Computed values

[r²SCAN+rVV10] Nd2O2Se(01-11)/CsH(100) stack: work of separation = 0.35 J/m², shortest distance across = 2.46 Å, interface dipole = 1.68 eV
[DFT-HSE06] InP(110)/CdGeAs2(110) stack (remark: not checked against measurements): valence offset (film less substrate) = -0.45 eV, conduction offset (film less substrate) = 0.48 eV
[r²SCAN with HSE06 band edges] interface between Zr3Ag and SiO2 (remark: a learned potential made the glass; doubtful): hole barrier = 5.455 eV
[r²SCAN+rVV10] P4/nmm PbBrF(001) on P63/m Si3N4(10-10): work of separation = 0.44 J/m², shortest distance across = 2.48 Å, interface dipole = -1.24 eV